Computed values

r2SCAN+rVV10 predicts that a free-standing ZrO2 slab (parent phase: polar orthorhombic Pca21, orientation: (010), cation layers: 6) (polar axis c, with 1 NH3 taken up on each face per 27 Å² cell) (remark: not checked against measurements; the bare film is only metastable) has an energy change from the bare film (per NH3 taken up, negative if favorable) of -1.590 eV.

one-shot HSE06 on r2SCAN+rVV10 orbitals and geometries gives a free-standing (001) film of 6 cation layers cut from tetragonal (P42/nmc) HfO2 (indexed on a 3.6 × 3.6 × 5.2 Å cell, with 2 NH3 taken up on each face per 25 Å² cell) (remark: not checked against measurements; the bare film is only metastable; it may have no barrier to the lower form; only metastable) an energy change from the bare film (per NH3 taken up, negative if favorable) of -0.530 eV.